Calculated properties

transition-state theory on optB88-vdW//r2SCAN+rVV10 predicts that the reaction MoO2Cl* + H2 → (MoO2Cl·H2)* (with its H-H bond parted) on hydroxylated monoclinic ZrO2(-111), with 4.5 bridging OH per nm², carrying the product of O-H* + MoO2Cl2 → O-MoO2Cl* + HCl (in-plane cell area 1.33 nm², pressure of the gas 10 Pa) (remark: not checked against measurements; a structure isn't fully relaxed; the precursor's own reaction is doubtful; the product can fall back, so it assumes a further step that takes 1 s; with estimated vibrations) has a log10 of the site-normalised net rate (s⁻¹) at 150 °C, parallel reactions not considered of -19.5, a log10 of the site-normalised net rate (s⁻¹) at 250 °C, parallel reactions not considered of -16.2, a log10 of the site-normalised net rate (s⁻¹) at 350 °C, parallel reactions not considered of -15.4 and a log10 of the site-normalised net rate (s⁻¹) at 450 °C, parallel reactions not considered of -14.9.

transition-state theory on rev-vdW-DF2//r2SCAN+rVV10 gives the reaction Ru(tmm)(CO)3 → Ru(tmm)(CO)3* (between the inhibitors; Ru(tmm)(CO)3 = tricarbonyl(trimethylenemethane)ruthenium) at a full inhibitor layer of butylamine (bound by BuNH2 → C4H10N* + ½ H2; 2.5 per nm²) on clean ruthenium (0001) surface (in-plane cell area 1.57 nm², pressure of the gas 10 Pa) (remark: not checked against measurements; from a constrained structure, not a true saddle; the inhibitors move aside, over an unknown barrier; the top may be a constrained point on the way into the layer; with estimated vibrations) a log10 of the site-normalised net rate (s⁻¹) at 150 °C, parallel reactions not considered of -8.9, a log10 of the site-normalised net rate (s⁻¹) at 250 °C, parallel reactions not considered of -7.4 and a log10 of the site-normalised net rate (s⁻¹) at 350 °C, parallel reactions not considered of -6.3.

transition-state theory on r2SCAN+rVV10 predicts that the reaction MoF6 → MoF4* + F* + F* (in which further bonds part too) on clean molybdenum (110) surface (in-plane cell area 1.12 nm², pressure of the gas 10 Pa) (remark: this method missed its lab check on sticking probabilities; other bonds change too; with estimated vibrations) has a log10 of the site-normalised net rate (s⁻¹) at 150 °C, parallel reactions not considered of 4.2, a log10 of the site-normalised net rate (s⁻¹) at 250 °C, parallel reactions not considered of 4.2, a log10 of the site-normalised net rate (s⁻¹) at 350 °C, parallel reactions not considered of 4.2 and a log10 of the site-normalised net rate (s⁻¹) at 450 °C, parallel reactions not considered of 4.1.

transition-state theory on r2SCAN+rVV10 predicts that the reaction [C4H7O]* + Hf(NEtMe)4 → NEtMe* + [C4H7O]Hf(NEtMe)3* (Hf(NEtMe)4 = tetrakis(ethylmethylamido)hafnium) at a full inhibitor layer of butanal (bound by butanal → C4H7O* + ½ H2; 4.0 per nm²) on clean tungsten (110) surface (in-plane cell area 1.48 nm², pressure of the gas 10 Pa) (remark: not checked against measurements; from a constrained structure, not a true saddle; the final products' energy is unknown; the top may be a constrained point on the way into the layer; with estimated vibrations) has a log10 of the site-normalised net rate (s⁻¹) at 150 °C, parallel reactions not considered of -43.8, a log10 of the site-normalised net rate (s⁻¹) at 250 °C, parallel reactions not considered of -36.8 and a log10 of the site-normalised net rate (s⁻¹) at 350 °C, parallel reactions not considered of -32.1.